Calculated properties

At the transition-state theory on r²SCAN+rVV10 level, the reaction O-SnMe3* + NH3 → O-SnMe2(NH2)* + CH4 (co-reactant's ligand exchange; following O-H* + SnMe4 → O-SnMe3* + CH4; the grafted Sn is bonded to one O of the surface) on α-cristobalite SiO₂(101) with a single-silanol surface concentration of 4.9 × 10¹⁴ cm⁻² (in-plane supercell area of 1.63 nm²) (remark: this method missed its lab check on barriers; a higher saddle may lie on the way) shows a log10 of the rate constant of crossing the barrier in s⁻¹ (from the adsorbed state, 300 °C) of -1.1 and a log10 of the rate constant of crossing the barrier in s⁻¹ (from the adsorbed state, 400 °C) of 0.8.